Relaxed structures from a DFT study of these cases:
- an N vacancy with added F near the interface of h-BN on monolayer MoS2
- an N vacancy near the interface of h-BN on monolayer MoS2

They can include metastable forms and reference structures, such as a clean host or a free molecule. Learned potentials proposed many of the starting structures, and made any amorphous part.

A periodic cell (B126FMo26N126S52, charge -1), relaxed in r2SCAN+rVV10:
331
Lattice="11.4384 0 0 0 19.8119 0 0 0 16.3476" pbc="T T T"
S 4.986 0.27 1.534
S 1.911 1.03 1.535
S 10.265 1.791 1.536
S 7.182 2.555 1.547
S 9.383 4.834 1.547
S 0.15 7.112 1.544
S 8.502 7.872 1.542
S 5.424 8.63 1.548
S 2.348 9.393 1.538
S 10.704 10.158 1.528
S 7.624 10.919 1.528
S 4.546 11.682 1.526
S 1.464 12.447 1.521
S 9.825 13.21 1.518
S 6.747 13.974 1.518
S 3.666 14.738 1.517
S 0.585 15.5 1.515
S 8.946 16.263 1.516
S 5.867 17.029 1.519
S 2.787 17.79 1.52
S 11.145 18.551 1.521
S 8.064 19.317 1.526
S 4.109 3.315 1.561
S 1.032 4.074 1.55
S 6.304 5.594 1.566
S 3.228 6.353 1.565
Mo 0.147 0.512 3.086
Mo 8.505 1.276 3.092
Mo 5.426 2.038 3.104
Mo 2.349 2.8 3.105
Mo 10.707 3.563 3.101
Mo 7.626 4.326 3.111
Mo 4.547 5.087 3.117
Mo 1.468 5.849 3.11
Mo 9.826 6.611 3.1
Mo 6.746 7.372 3.109
Mo 3.665 8.133 3.107
Mo 0.586 8.896 3.092
Mo 8.945 9.657 3.088
Mo 5.865 10.418 3.09
Mo 2.784 11.181 3.083
Mo 11.143 11.944 3.077
Mo 8.066 12.705 3.076
Mo 4.986 13.468 3.075
Mo 1.904 14.23 3.072
Mo 10.264 14.991 3.071
Mo 7.186 15.754 3.072
Mo 4.106 16.516 3.073
Mo 1.026 17.276 3.074
Mo 9.385 18.038 3.076
Mo 6.306 18.802 3.081
Mo 3.227 19.563 3.084
S 4.985 0.25 4.644
S 1.907 1.011 4.647
S 10.267 1.777 4.648
S 2.34 9.411 4.649
S 10.704 10.172 4.64
S 7.628 10.932 4.64
S 4.544 11.695 4.638
S 1.461 12.457 4.633
S 9.825 13.217 4.63
S 6.747 13.978 4.63
S 3.664 14.74 4.629
S 0.584 15.499 4.628
S 8.946 16.259 4.628
S 5.866 17.02 4.63
S 2.785 17.779 4.632
S 11.144 18.539 4.633
S 8.065 19.302 4.638
S 7.187 2.541 4.657
S 4.107 3.303 4.665
S 1.028 4.068 4.66
S 9.39 4.836 4.659
S 6.309 5.597 4.669
S 3.225 6.36 4.668
S 0.146 7.126 4.655
S 8.511 7.886 4.654
S 5.426 8.647 4.657
N 4.588 5.183 7.837
N 6.222 0.465 7.937
N 3.77 0.937 7.917
B 6.494 1.883 7.938
B 4.043 2.354 7.902
N 5.405 2.822 7.884
N 2.952 3.295 7.898
B 5.676 4.241 7.887
B 3.228 4.712 7.889
N 7.041 4.71 7.896
B 0.776 5.183 7.945
N 2.135 5.655 7.885
B 7.311 6.126 7.899
N 11.124 6.126 7.942
B 4.86 6.596 7.878
N 8.674 6.598 7.919
B 2.41 7.069 7.895
N 6.223 7.071 7.873
N 3.771 7.544 7.88
B 11.397 7.541 7.925
N 1.32 8.015 7.913
B 8.945 8.012 7.925
B 6.493 8.484 7.93
N 10.307 8.486 7.923
B 4.043 8.955 7.95
N 7.856 8.958 7.936
B 10.579 9.9 7.941
B 11.396 14.144 7.948
B 8.943 14.616 7.95
N 10.306 15.088 7.927
B 10.579 16.505 7.939
N 0.502 16.976 7.944
B 3.225 17.919 7.948
N 7.038 17.919 7.95
N 4.587 18.39 7.934
B 4.86 19.807 7.926
B 2.408 0.468 7.956
B 11.396 0.94 8.023
N 1.319 1.41 7.992
B 8.945 1.412 8.02
N 10.307 1.882 8.047
N 7.857 2.352 7.984
B 1.593 2.826 7.968
B 10.58 3.298 8.022
N 0.502 3.768 7.99
B 8.128 3.769 7.967
N 9.491 4.239 7.996
B 9.763 5.654 7.957
B 1.593 9.428 7.952
N 5.405 9.43 7.971
N 2.954 9.901 7.982
N 0.503 10.372 7.955
B 8.127 10.371 7.968
B 5.676 10.842 8.021
N 9.489 10.844 7.952
B 3.226 11.313 8.026
N 7.038 11.316 8.012
B 0.776 11.786 7.977
N 2.137 12.258 8.016
B 9.761 12.258 7.957
B 7.309 12.729 8.008
N 11.124 12.73 7.953
B 4.859 13.2 8.047
N 8.671 13.202 7.968
B 2.409 13.672 8.009
N 6.22 13.673 8.029
N 3.77 14.144 8.031
N 1.32 14.616 7.966
B 6.492 15.087 7.991
B 4.042 15.559 7.994
N 7.854 15.56 7.956
B 1.591 16.032 7.957
N 5.403 16.031 7.981
N 2.953 16.502 7.963
B 8.127 16.976 7.952
B 5.676 17.447 7.952
N 9.49 17.448 7.951
B 0.774 18.393 7.969
N 2.136 18.863 7.955
B 9.762 18.865 7.989
B 7.311 19.336 7.964
N 11.124 19.335 8.002
N 8.673 19.807 8.001
N 4.587 11.786 8.055
N 4.862 6.624 10.949
N 5.693 4.22 10.957
N 3.197 4.701 10.959
N 6.496 1.872 11.144
N 4.041 2.354 11.123
B 5.411 2.835 11.069
B 2.947 3.31 11.072
N 8.13 3.76 11.149
B 7.024 4.698 11.071
N 0.763 5.179 11.148
B 2.138 5.638 11.071
N 7.303 6.123 11.123
N 2.409 7.066 11.122
B 6.204 7.069 11.065
B 3.782 7.535 11.064
N 6.495 8.492 11.141
N 4.042 8.964 11.142
N 2.409 0.465 11.223
B 6.222 0.468 11.204
N 11.394 0.933 11.241
B 3.772 0.95 11.195
B 1.318 1.411 11.209
N 8.945 1.403 11.229
B 10.304 1.879 11.232
B 7.853 2.35 11.174
N 1.583 2.818 11.15
N 10.574 3.291 11.221
B 0.498 3.765 11.175
B 9.483 4.235 11.199
N 9.754 5.651 11.214
B 11.118 6.12 11.201
B 8.657 6.59 11.194
N 11.394 7.538 11.222
B 1.325 8.001 11.196
N 8.942 8.01 11.221
B 10.304 8.477 11.237
B 7.852 8.953 11.204
N 1.591 9.425 11.223
B 5.404 9.427 11.169
B 2.955 9.896 11.205
N 10.578 9.897 11.249
B 0.503 10.364 11.245
N 8.129 10.373 11.239
N 5.678 10.847 11.226
N 3.225 11.317 11.239
B 7.039 11.314 11.24
B 4.588 11.786 11.24
B 2.137 12.256 11.25
N 5.677 17.447 11.249
N 3.226 17.919 11.248
B 7.039 17.919 11.248
B 4.588 18.395 11.242
B 2.138 18.867 11.243
N 7.311 19.33 11.238
B 11.124 19.334 11.25
N 4.859 19.806 11.22
B 8.672 19.804 11.241
B 4.584 5.183 11.324
B 9.49 10.839 11.25
N 0.775 11.785 11.251
N 9.763 12.258 11.254
N 7.312 12.731 11.252
B 11.125 12.727 11.254
N 4.86 13.204 11.251
B 8.674 13.2 11.253
N 2.409 13.674 11.253
B 6.222 13.674 11.252
B 3.771 14.146 11.253
N 11.397 14.144 11.253
B 1.321 14.617 11.253
N 8.946 14.616 11.253
N 6.495 15.089 11.253
B 10.308 15.087 11.253
N 4.043 15.561 11.252
B 7.857 15.56 11.253
N 1.593 16.032 11.252
B 5.405 16.034 11.252
B 2.954 16.506 11.252
N 10.581 16.502 11.252
B 0.504 16.976 11.252
N 8.129 16.973 11.252
B 9.491 17.446 11.253
N 0.776 18.389 11.25
N 9.762 18.858 11.252
F 4.587 5.191 12.78
N 10.302 1.875 14.434
N 4.583 11.769 14.437
B 4.854 13.184 14.447
B 2.405 0.462 14.533
B 11.394 0.935 14.455
N 1.318 1.405 14.496
B 8.939 1.406 14.467
N 7.848 2.346 14.534
B 10.575 3.291 14.467
N 0.5 3.76 14.525
N 9.481 4.229 14.498
B 9.758 5.642 14.534
N 11.123 6.112 14.546
N 10.303 8.47 14.547
B 1.59 9.409 14.541
N 2.952 9.88 14.514
B 10.575 9.883 14.533
N 0.499 10.356 14.522
B 8.12 10.353 14.515
B 5.671 10.822 14.476
N 9.483 10.828 14.526
B 3.223 11.294 14.463
N 7.032 11.299 14.477
B 0.771 11.77 14.507
N 2.133 12.241 14.471
B 9.756 12.242 14.53
B 7.304 12.714 14.484
N 11.119 12.715 14.536
N 8.666 13.188 14.525
B 2.405 13.657 14.483
N 6.215 13.659 14.466
N 3.766 14.13 14.463
B 11.391 14.131 14.545
N 1.315 14.602 14.528
B 8.938 14.604 14.545
B 6.487 15.075 14.504
B 4.037 15.546 14.5
N 7.849 15.549 14.538
B 1.587 16.02 14.535
N 5.399 16.02 14.512
N 2.949 16.491 14.527
N 0.498 16.966 14.544
B 8.122 16.967 14.536
B 5.671 17.438 14.532
N 9.485 17.439 14.535
B 3.22 17.91 14.535
N 7.033 17.911 14.531
B 0.77 18.384 14.512
N 4.582 18.381 14.546
N 2.132 18.855 14.524
B 9.758 18.857 14.491
B 7.305 19.33 14.516
N 11.12 19.328 14.475
N 8.668 19.8 14.478
N 6.216 0.461 14.552
N 3.766 0.932 14.59
B 6.485 1.881 14.604
B 1.594 2.822 14.573
B 8.116 3.762 14.578
B 0.78 5.172 14.598
N 8.666 6.583 14.587
B 11.395 7.526 14.562
N 1.319 7.997 14.596
B 8.939 7.996 14.562
B 6.485 8.461 14.617
B 4.04 8.931 14.599
N 7.848 8.939 14.555
N 5.4 9.41 14.553
N 10.301 15.077 14.567
B 10.574 16.494 14.551
B 4.854 19.801 14.563
B 4.038 2.348 14.695
N 2.95 3.29 14.736
N 7.03 4.698 14.743
B 7.304 6.111 14.701
B 2.409 7.053 14.707
N 5.399 2.818 14.752
N 2.136 5.64 14.754
N 6.215 7.053 14.767
N 3.77 7.525 14.761
B 5.662 4.238 14.881
B 3.235 4.704 14.879
B 4.853 6.57 14.893
N 4.583 5.168 15.159

A periodic cell (B126FMo26N126S52, net moment 1 μB), relaxed in r2SCAN+rVV10:
331
Lattice="11.4384 0 0 0 19.8119 0 0 0 16.3476" pbc="T T T"
S 4.661 0.015 1.524
S 1.58 0.775 1.524
S 9.936 1.54 1.528
S 6.858 2.306 1.536
S 3.783 3.066 1.537
S 0.7 3.826 1.537
S 9.054 4.59 1.547
S 11.256 6.87 1.546
S 2.022 9.151 1.544
S 10.375 9.911 1.541
S 7.296 10.67 1.546
S 4.22 11.433 1.539
S 1.138 12.198 1.53
S 9.498 12.959 1.529
S 6.419 13.722 1.528
S 3.338 14.487 1.524
S 0.259 15.25 1.52
S 8.621 16.013 1.52
S 5.54 16.776 1.52
S 2.459 17.538 1.519
S 10.819 18.3 1.519
S 7.74 19.065 1.522
S 5.98 5.351 1.563
S 2.903 6.11 1.551
S 8.174 7.63 1.562
S 5.1 8.39 1.565
Mo 11.258 0.263 3.079
Mo 8.178 1.026 3.084
Mo 5.099 1.788 3.087
Mo 2.02 2.549 3.087
Mo 10.378 3.313 3.093
Mo 7.298 4.075 3.104
Mo 4.22 4.836 3.106
Mo 1.14 5.6 3.1
Mo 9.498 6.362 3.107
Mo 6.418 7.124 3.117
Mo 3.339 7.886 3.108
Mo 0.26 8.648 3.098
Mo 8.618 9.409 3.105
Mo 5.537 10.172 3.107
Mo 2.458 10.934 3.092
Mo 10.818 11.696 3.088
Mo 7.739 12.457 3.09
Mo 4.657 13.22 3.086
Mo 1.578 13.983 3.079
Mo 9.939 14.744 3.078
Mo 6.86 15.506 3.078
Mo 3.778 16.268 3.076
Mo 0.699 17.029 3.075
Mo 9.06 17.791 3.075
Mo 5.98 18.553 3.076
Mo 2.899 19.313 3.077
S 4.659 0.005 4.634
S 1.579 0.764 4.636
S 9.938 1.527 4.64
S 6.857 2.287 4.646
S 3.779 3.048 4.647
S 0.701 3.814 4.648
S 4.213 11.449 4.65
S 1.137 12.21 4.641
S 9.501 12.97 4.64
S 6.419 13.733 4.64
S 3.335 14.496 4.636
S 0.259 15.255 4.633
S 8.621 16.016 4.633
S 5.539 16.777 4.632
S 2.458 17.536 4.631
S 10.819 18.296 4.632
S 7.739 19.057 4.633
S 9.06 4.579 4.657
S 5.978 5.34 4.664
S 2.899 6.106 4.659
S 11.261 6.873 4.656
S 8.181 7.634 4.665
S 5.096 8.396 4.666
S 2.016 9.163 4.654
S 10.382 9.924 4.651
S 7.3 10.685 4.656
B 4.947 0.067 7.945
N 6.309 0.538 7.937
B 6.582 1.954 7.932
B 4.129 2.426 7.944
N 5.491 2.897 7.915
B 5.765 4.312 7.896
B 3.312 4.784 7.94
N 7.127 4.783 7.903
N 4.673 5.255 7.886
B 7.399 6.2 7.899
B 4.949 6.673 7.871
N 8.762 6.67 7.921
B 2.495 7.144 7.918
N 6.31 7.143 7.855
B 0.044 7.615 7.948
N 3.856 7.616 7.876
N 1.406 8.086 7.926
B 9.032 8.086 7.915
B 6.582 8.559 7.894
N 10.395 8.558 7.926
B 4.131 9.033 7.896
N 7.944 9.031 7.902
B 1.679 9.503 7.918
N 5.492 9.504 7.907
N 3.041 9.975 7.922
B 10.666 9.974 7.928
N 0.59 10.446 7.926
B 8.215 10.446 7.948
N 9.577 10.918 7.947
B 0.863 11.861 7.947
B 10.666 16.577 7.944
N 0.59 17.049 7.933
B 0.862 18.465 7.949
N 8.76 0.068 7.964
B 2.495 0.54 7.972
B 0.045 1.012 8.006
N 3.857 1.012 7.953
N 1.407 1.484 8.012
B 9.033 1.483 7.985
N 10.394 1.955 8.027
N 7.944 2.426 7.961
B 1.678 2.899 8.018
N 3.039 3.37 7.976
B 10.666 3.37 8.036
N 0.59 3.842 8.049
B 8.216 3.841 7.959
N 9.577 4.313 8.009
B 0.861 5.256 8.008
N 2.223 5.728 7.966
B 9.849 5.728 7.98
N 11.211 6.199 7.995
B 5.765 10.918 7.973
B 3.314 11.39 7.968
N 7.126 11.39 7.994
N 4.676 11.861 8.01
N 2.225 12.333 7.973
B 9.848 12.333 7.969
B 7.398 12.804 8.028
N 11.211 12.804 7.955
B 4.948 13.275 8.043
N 8.759 13.276 8.009
B 2.497 13.747 7.991
B 0.045 14.219 7.956
N 3.858 14.218 8.034
N 1.407 14.69 7.962
B 9.031 14.69 7.997
B 6.581 15.161 8.043
N 10.393 15.162 7.958
B 4.13 15.633 8.017
N 7.942 15.634 8.016
B 1.679 16.105 7.955
N 5.492 16.105 8.031
N 3.041 16.576 7.976
B 8.214 17.048 7.98
B 5.764 17.519 7.989
N 9.576 17.521 7.95
B 3.313 17.992 7.962
N 7.125 17.991 7.974
N 4.675 18.463 7.963
N 2.224 18.937 7.955
B 9.849 18.936 7.959
B 7.398 19.407 7.954
N 11.211 19.409 7.967
N 6.309 13.747 8.063
N 4.916 6.657 10.862
B 4.664 5.232 11.006
N 7.419 6.187 11.028
B 3.836 7.62 11.005
N 6.592 8.575 11.025
N 5.765 4.313 11.095
N 3.308 4.773 11.102
B 7.143 4.796 11.09
B 2.22 5.722 11.133
B 8.756 6.664 11.12
N 2.487 7.141 11.099
N 4.133 9.023 11.093
B 7.938 9.03 11.118
B 5.514 9.498 11.088
B 6.313 0.538 11.248
B 3.862 1.006 11.244
N 9.035 1.479 11.247
N 6.584 1.954 11.226
B 10.397 1.95 11.249
N 4.134 2.424 11.213
B 7.947 2.424 11.216
N 1.681 2.891 11.236
B 5.497 2.898 11.185
B 3.039 3.359 11.19
N 10.671 3.364 11.238
B 0.591 3.834 11.23
N 8.22 3.836 11.167
B 9.581 4.31 11.196
N 0.866 5.252 11.207
N 9.857 5.722 11.178
B 11.21 6.197 11.206
N 0.043 7.612 11.218
B 1.398 8.085 11.185
N 9.033 8.084 11.168
B 10.387 8.555 11.216
N 1.683 9.497 11.213
B 3.046 9.969 11.186
N 10.669 9.971 11.236
B 0.589 10.443 11.242
N 8.221 10.449 11.177
N 5.768 10.918 11.165
B 9.579 10.916 11.225
N 3.317 11.383 11.228
B 7.132 11.388 11.194
B 4.68 11.857 11.215
N 9.854 12.331 11.249
N 7.403 12.804 11.239
N 4.951 13.273 11.246
B 8.764 13.274 11.249
B 6.313 13.745 11.248
N 4.951 0.066 11.253
B 8.763 0.065 11.255
N 2.5 0.535 11.254
N 0.048 1.006 11.258
B 1.409 1.476 11.252
B 6.302 7.138 11.306
N 0.866 11.857 11.255
B 2.228 12.327 11.251
B 11.215 12.801 11.257
N 2.5 13.743 11.258
N 0.049 14.216 11.259
B 3.862 14.215 11.256
B 1.411 14.687 11.259
N 9.037 14.69 11.256
N 6.585 15.161 11.256
B 10.398 15.16 11.258
N 4.134 15.631 11.258
B 7.947 15.632 11.256
N 1.683 16.102 11.258
B 5.496 16.103 11.257
B 3.045 16.574 11.258
N 10.671 16.575 11.257
B 0.594 17.045 11.258
N 8.219 17.048 11.257
N 5.768 17.519 11.257
B 9.581 17.518 11.257
N 3.317 17.99 11.257
B 7.13 17.991 11.257
N 0.866 18.461 11.258
B 4.679 18.461 11.257
B 2.228 18.932 11.257
N 9.853 18.933 11.258
N 7.401 19.406 11.255
B 11.214 19.403 11.258
F 5.995 7.034 12.74
N 0.608 3.847 14.431
N 6.328 13.744 14.437
B 4.965 0.071 14.543
N 8.778 0.072 14.529
B 2.514 0.544 14.514
B 0.064 1.017 14.484
N 3.876 1.016 14.529
N 1.426 1.489 14.47
B 9.05 1.49 14.508
N 10.412 1.961 14.464
B 4.149 2.433 14.548
N 7.961 2.433 14.541
B 1.699 2.906 14.461
N 3.061 3.378 14.512
B 10.684 3.377 14.457
N 9.593 4.318 14.514
B 0.881 5.262 14.477
N 2.244 5.732 14.548
N 11.227 6.202 14.493
B 0.065 7.615 14.54
N 0.61 10.444 14.55
N 9.594 10.914 14.549
B 3.335 11.385 14.533
N 7.145 11.385 14.535
B 0.882 11.859 14.536
N 4.697 11.854 14.497
N 2.245 12.329 14.515
B 9.866 12.33 14.521
B 7.416 12.8 14.476
N 11.229 12.802 14.533
B 4.967 13.27 14.457
N 8.777 13.274 14.486
B 2.516 13.745 14.504
B 0.063 14.218 14.54
N 3.878 14.216 14.465
N 1.426 14.689 14.537
B 9.049 14.689 14.502
B 6.599 15.16 14.458
N 10.411 15.162 14.542
B 4.149 15.631 14.485
N 7.96 15.634 14.485
B 1.698 16.105 14.548
N 5.51 16.105 14.472
N 3.06 16.576 14.528
B 8.232 17.049 14.521
B 5.782 17.52 14.512
B 3.331 17.993 14.538
N 7.144 17.994 14.525
N 4.693 18.465 14.534
N 2.242 18.939 14.542
B 9.867 18.94 14.539
B 7.416 19.411 14.539
N 11.23 19.413 14.53
N 6.327 0.543 14.551
B 6.599 1.96 14.567
N 5.51 2.905 14.599
B 8.231 3.851 14.591
B 3.336 4.792 14.604
B 9.863 5.733 14.559
B 2.521 7.145 14.626
N 1.429 8.086 14.56
N 10.412 8.557 14.579
B 1.701 9.501 14.571
N 3.064 9.971 14.593
B 10.685 9.972 14.562
B 8.232 10.44 14.598
B 5.785 10.909 14.581
B 10.684 16.578 14.558
N 0.608 17.051 14.572
N 9.594 17.523 14.551
B 0.88 18.468 14.551
B 5.782 4.319 14.708
N 7.145 4.79 14.736
N 8.777 6.672 14.704
B 9.051 8.086 14.675
B 4.152 9.028 14.708
N 7.961 9.028 14.726
N 5.515 9.5 14.735
N 4.692 5.261 14.765
N 3.878 7.615 14.775
B 7.416 6.206 14.853
B 4.973 6.675 14.881
B 6.602 8.554 14.86
N 6.336 7.146 15.091

A periodic cell (B126FMo26N126S52, net moment 1 μB), relaxed in r2SCAN+rVV10:
331
Lattice="11.4384 0 0 0 19.8119 0 0 0 16.3476" pbc="T T T"
S 4.577 0.065 1.523
S 1.496 0.826 1.524
S 9.853 1.591 1.528
S 6.775 2.356 1.535
S 3.699 3.117 1.537
S 0.615 3.877 1.536
S 8.97 4.641 1.548
S 2.82 6.161 1.55
S 11.171 6.922 1.546
S 1.938 9.202 1.543
S 10.291 9.962 1.542
S 7.213 10.721 1.546
S 4.136 11.484 1.538
S 1.055 12.248 1.53
S 9.415 13.01 1.529
S 6.336 13.772 1.528
S 3.254 14.537 1.523
S 0.176 15.3 1.52
S 8.537 16.063 1.52
S 5.456 16.827 1.519
S 2.376 17.588 1.518
S 10.735 18.351 1.518
S 7.656 19.116 1.521
S 5.896 5.401 1.563
S 8.091 7.681 1.564
S 5.016 8.44 1.562
Mo 11.174 0.314 3.078
Mo 8.095 1.077 3.082
Mo 5.016 1.838 3.086
Mo 1.936 2.6 3.087
Mo 10.294 3.364 3.093
Mo 7.215 4.125 3.104
Mo 4.136 4.887 3.106
Mo 1.056 5.651 3.099
Mo 9.414 6.413 3.108
Mo 6.334 7.174 3.117
Mo 3.255 7.936 3.107
Mo 0.176 8.699 3.098
Mo 8.535 9.46 3.107
Mo 5.454 10.222 3.105
Mo 2.374 10.985 3.092
Mo 10.735 11.746 3.088
Mo 7.655 12.508 3.09
Mo 4.574 13.271 3.084
Mo 1.495 14.033 3.079
Mo 9.856 14.794 3.078
Mo 6.776 15.557 3.077
Mo 3.695 16.319 3.075
Mo 0.616 17.079 3.074
Mo 8.976 17.842 3.075
Mo 5.896 18.604 3.075
Mo 2.815 19.364 3.076
S 4.575 0.054 4.634
S 1.495 0.815 4.636
S 9.853 1.578 4.639
S 6.774 2.337 4.645
S 3.696 3.099 4.648
S 0.617 3.866 4.648
S 4.129 11.5 4.649
S 1.054 12.261 4.641
S 9.418 13.021 4.641
S 6.334 13.784 4.639
S 3.252 14.546 4.635
S 0.177 15.305 4.633
S 8.537 16.067 4.632
S 5.455 16.828 4.631
S 2.374 17.586 4.631
S 10.735 18.346 4.631
S 7.655 19.108 4.632
S 8.976 4.63 4.655
S 5.895 5.39 4.664
S 2.815 6.157 4.659
S 11.178 6.924 4.656
S 8.098 7.684 4.666
S 5.012 8.447 4.665
S 1.933 9.214 4.653
S 10.299 9.974 4.652
S 7.215 10.735 4.656
B 4.984 0.045 7.948
N 6.347 0.517 7.932
B 6.619 1.932 7.921
N 7.982 2.404 7.934
N 5.529 2.875 7.92
B 8.255 3.818 7.924
B 5.801 4.291 7.897
N 7.165 4.761 7.881
N 4.712 5.234 7.906
B 9.89 5.706 7.944
B 7.436 6.179 7.873
N 8.801 6.649 7.889
B 4.985 6.651 7.892
B 2.535 7.122 7.941
N 6.347 7.122 7.854
B 0.084 7.593 7.939
N 3.895 7.594 7.899
N 1.445 8.064 7.936
B 9.071 8.067 7.895
B 6.619 8.538 7.896
N 10.433 8.537 7.913
B 4.169 9.009 7.916
N 7.982 9.01 7.898
B 1.718 9.481 7.928
N 5.53 9.482 7.918
N 3.08 9.953 7.934
B 10.705 9.953 7.928
N 0.628 10.424 7.929
B 0.901 11.839 7.949
B 1.718 16.083 7.946
B 10.704 16.555 7.949
N 0.628 17.027 7.931
B 7.437 19.385 7.946
N 8.799 0.046 7.954
B 2.534 0.518 7.984
B 0.084 0.99 8.005
N 3.895 0.99 7.967
N 1.445 1.462 8.024
B 9.072 1.46 7.965
N 10.433 1.933 8.012
B 4.167 2.405 7.963
B 1.718 2.877 8.033
N 3.079 3.348 8.004
B 10.706 3.348 8.016
N 0.628 3.82 8.05
N 9.617 4.29 7.973
B 3.351 4.763 7.968
B 0.901 5.235 8.01
N 2.262 5.706 7.987
N 11.25 6.177 7.977
B 8.253 10.425 7.953
B 5.803 10.895 7.982
N 9.615 10.896 7.955
B 3.353 11.367 7.971
N 7.165 11.368 8.005
N 4.714 11.839 8.011
N 2.263 12.311 7.968
B 9.887 12.311 7.981
B 7.436 12.782 8.039
N 11.249 12.783 7.961
B 4.986 13.253 8.038
N 8.797 13.254 8.025
B 2.536 13.725 7.98
B 0.083 14.197 7.958
N 3.897 14.196 8.019
N 1.445 14.668 7.953
B 9.069 14.668 8.008
B 6.619 15.139 8.043
N 10.431 15.14 7.967
B 4.169 15.611 8.003
N 7.98 15.612 8.023
N 5.53 16.083 8.022
N 3.08 16.555 7.963
B 8.253 17.026 7.983
B 5.802 17.497 7.982
N 9.614 17.499 7.955
B 3.351 17.97 7.957
N 7.164 17.97 7.97
B 0.9 18.443 7.95
N 4.713 18.442 7.959
N 2.262 18.915 7.957
B 9.888 18.914 7.957
N 11.25 19.387 7.968
N 6.347 13.725 8.065
N 7.46 6.159 10.862
B 7.167 4.741 11.004
N 4.961 6.652 11.025
B 8.82 6.652 11.007
N 6.615 8.562 11.027
N 8.256 3.812 11.099
N 5.804 4.297 11.094
B 9.619 4.289 11.133
B 4.704 5.257 11.089
N 9.894 5.706 11.102
B 3.896 7.591 11.118
N 9.064 8.064 11.096
B 7.958 9.019 11.09
B 5.533 9.484 11.12
B 6.345 0.52 11.243
B 3.895 0.995 11.249
N 9.07 1.46 11.233
N 6.618 1.938 11.211
B 10.431 1.932 11.235
N 4.169 2.41 11.227
B 7.982 2.399 11.186
N 1.716 2.88 11.244
B 5.528 2.883 11.184
B 3.078 3.354 11.216
N 10.702 3.35 11.213
B 0.629 3.824 11.228
N 3.348 4.765 11.167
N 0.899 5.237 11.22
B 2.261 5.712 11.191
B 11.254 6.18 11.184
N 2.525 7.125 11.175
N 0.076 7.596 11.207
B 1.443 8.069 11.214
B 10.425 8.541 11.186
N 4.164 9.012 11.168
N 1.713 9.483 11.237
B 3.08 9.952 11.222
N 10.699 9.953 11.227
B 0.624 10.425 11.247
N 8.251 10.431 11.167
N 5.798 10.906 11.179
B 9.61 10.899 11.216
N 3.347 11.371 11.241
B 7.158 11.373 11.196
B 4.71 11.843 11.226
N 9.884 12.314 11.247
N 7.433 12.789 11.24
N 4.981 13.26 11.249
B 8.794 13.258 11.248
B 6.344 13.73 11.249
B 8.797 0.046 11.25
N 4.984 0.051 11.252
N 2.534 0.522 11.256
N 0.082 0.992 11.254
B 1.444 1.464 11.253
B 6.35 7.12 11.305
N 0.896 11.841 11.257
B 2.259 12.312 11.255
B 11.246 12.784 11.256
N 2.531 13.729 11.257
N 0.08 14.2 11.258
B 3.893 14.201 11.255
B 1.442 14.671 11.258
N 9.068 14.673 11.256
N 6.616 15.146 11.255
B 10.43 15.143 11.257
N 4.165 15.617 11.256
B 7.978 15.616 11.256
N 1.715 16.088 11.256
B 5.527 16.088 11.256
B 3.076 16.559 11.257
N 10.703 16.559 11.257
B 0.626 17.03 11.257
N 8.251 17.032 11.256
N 5.8 17.504 11.256
B 9.613 17.501 11.257
N 3.349 17.975 11.256
B 7.162 17.974 11.255
N 0.899 18.446 11.257
B 4.711 18.446 11.256
B 2.261 18.918 11.257
N 9.886 18.916 11.256
N 7.434 19.39 11.251
B 11.248 19.388 11.257
F 6.595 6.904 12.74
N 0.619 3.836 14.431
N 6.339 13.733 14.435
B 4.976 0.06 14.54
N 8.79 0.061 14.529
B 2.526 0.534 14.506
B 0.075 1.006 14.48
N 3.888 1.006 14.519
N 1.438 1.478 14.461
B 9.062 1.478 14.515
N 10.424 1.95 14.467
B 4.16 2.423 14.534
B 1.711 2.895 14.451
N 3.073 3.367 14.493
B 10.695 3.366 14.469
N 9.604 4.307 14.543
B 0.891 5.251 14.475
N 2.255 5.721 14.526
N 11.237 6.191 14.51
B 0.074 7.605 14.549
N 0.619 10.433 14.55
N 9.604 10.903 14.546
B 3.346 11.375 14.532
N 7.156 11.374 14.527
B 0.892 11.848 14.537
N 4.707 11.844 14.495
N 2.255 12.319 14.522
B 9.877 12.318 14.514
B 7.427 12.789 14.468
N 11.24 12.792 14.53
B 4.978 13.26 14.46
N 8.788 13.263 14.475
B 2.527 13.734 14.514
B 0.074 14.207 14.538
N 3.889 14.205 14.476
N 1.437 14.679 14.545
B 9.06 14.678 14.492
B 6.611 15.149 14.457
N 10.422 15.151 14.534
B 4.161 15.621 14.495
N 7.972 15.623 14.478
N 5.522 16.094 14.478
N 3.071 16.566 14.538
B 8.244 17.038 14.516
B 5.793 17.509 14.515
N 9.606 17.512 14.544
B 3.343 17.983 14.541
N 7.155 17.983 14.524
B 0.892 18.457 14.548
N 4.705 18.455 14.536
N 2.254 18.929 14.539
B 9.879 18.929 14.535
B 7.428 19.4 14.539
N 11.242 19.402 14.524
N 6.338 0.532 14.55
B 6.611 1.949 14.571
N 7.972 2.422 14.556
N 5.522 2.894 14.594
B 8.242 3.839 14.621
B 3.347 4.782 14.574
B 9.874 5.723 14.598
B 2.531 7.134 14.594
N 1.438 8.075 14.55
N 10.421 8.546 14.593
B 1.71 9.49 14.564
N 3.073 9.961 14.583
B 10.695 9.961 14.565
B 8.242 10.428 14.598
B 5.795 10.899 14.569
B 1.709 16.094 14.554
B 10.695 16.567 14.553
N 0.619 17.04 14.571
B 5.795 4.308 14.705
N 4.704 5.252 14.73
N 3.89 7.604 14.726
B 9.06 8.075 14.704
B 4.162 9.019 14.68
N 7.97 9.018 14.74
N 5.524 9.489 14.714
N 7.156 4.777 14.77
N 8.789 6.66 14.758
B 7.424 6.195 14.877
B 4.98 6.665 14.858
B 6.609 8.545 14.857
N 6.334 7.138 15.09
